DFT results

We ran HSEsol on TaVO5 (P21/m) (-3% uniaxial strain along [100]) and found that its calculated bandgap is 2.83 eV. When Mg2ZnO3 (P-3m1) (+1.2% biaxial strain in the (0001) plane) is calculated with HSE06@PBE, the calculated minimum direct band gap is 5.280 eV.